| Formula | System | Theory | Remark | Zirconium 3d5/2 ionisation energy referred to the adsorbate-free surface's vacuum level after calibration against a single measured line [eV] |
|---|---|---|---|---|
| (-111)-oriented monoclinic ZrO2 after surface hydroxylation (4.5 × 10¹⁴ OH/cm² in bridging sites) | surface Zr atom (bonded to 7 O; 1.6 Å below the adsorbate-free surface's top heavy atom) beside reacted H2S (split into SH (on Zr) and H (on O)), coverage 0.75 × 10¹⁴ cm⁻² | HSE06 ΔSCF on r²SCAN+rVV10 geometries | its lab check passed, but had no case like this; its calibration, in a metal, may not carry over; other products may be lower; less sure for a transition metal in a compound | 185.91 |